Simulation summary

According to DFT (r2SCAN), LaAu2CdGa2 (P-3m1) (under uniaxial strain of +1.5% in the [0001] direction) (remark: doubtful) has an energy relative to the unstrained cell of 0.675 meV/atom.
According to SevenNet-0 (machine-learned potential), ordered Ba2CaSn0.5Ge0.5Te4 (C2/m) (shear strain of +4.5% between the [001] and [010] directions) has an energy relative to the unstrained cell of 6.782 meV/atom and a shear stress of 1.299 GPa.